Calculated properties

Calculations on BiScO3 (bismuth scandium oxide) (space group No. 161) with a fit to the RPA's screening (on r²SCAN's bands) yield a range-separation parameter of the model dielectric function of 1.38 Å⁻¹. Calculations on Ca2Ti3O8 (space group No. 12) with a fit to the RPA's screening (on r²SCAN's bands) yield a range-separation parameter of the model dielectric function of 1.40 Å⁻¹. Calculations on ThGeO4 (thorium orthogermanate) (space group No. 88) with a fit to the RPA's screening (on r²SCAN's bands) yield a range-separation parameter of the model dielectric function of 1.44 Å⁻¹. Calculations on beta-gallium sesquiselenide (space group No. 9) with a fit to the RPA's screening (on r²SCAN's bands) yield a range-separation parameter of the model dielectric function of 1.20 Å⁻¹. With a fit to the RPA's screening (on r²SCAN's bands), we obtain for Ca2Cd2P3 (space group No. 12) a range-separation parameter of the model dielectric function of 1.25 Å⁻¹. Calculations on Ag3TaSe4 (space group No. 215) with a fit to the RPA's screening (on r²SCAN's bands) yield a range-separation parameter of the model dielectric function of 1.18 Å⁻¹. With a fit to the RPA's screening (on r²SCAN's bands), we obtain for Zn3V2O8 (trizinc divanadate) (space group No. 64) a range-separation parameter of the model dielectric function of 1.42 Å⁻¹. With a fit to the RPA's screening (on r²SCAN's bands), we obtain for KAg2SbS4 (space group I-42m) a range-separation parameter of the model dielectric function of 1.23 Å⁻¹. With a fit to the RPA's screening (on r²SCAN's bands), we obtain for ilmenite-type ZnTiO3 (space group R-3) a range-separation parameter of the model dielectric function of 1.47 Å⁻¹. Calculations on Mg2Ga2S5 (space group P-3m1) with a fit to the RPA's screening (on r²SCAN's bands) yield a range-separation parameter of the model dielectric function of 1.26 Å⁻¹. With a fit to the RPA's screening (on r²SCAN's bands), we obtain for Y2OS2 (space group No. 14) a range-separation parameter of the model dielectric function of 1.34 Å⁻¹. Calculations on Na2AlRhO4 (space group No. 12) with a fit to the RPA's screening (on r²SCAN's bands) yield a range-separation parameter of the model dielectric function of 1.42 Å⁻¹.